{"compound": "2H-AlN", "system": "O-on-N substitution paired with a Zr-on-Al substitution (ON–ZrAl), charge 0, spin 1, about Cs symmetry, nucleus: Al with 4 N at 1.85 to 1.90 Å, 3.33 Å from the atom with the most spin", "method": "DD-PBE0 on HSE06 geometries", "remark": "the ground state is unsure", "²⁷Al C_Q [MHz]": -3.21, "atomic spin population (Voronoi partitioning) [electrons]": 0.011}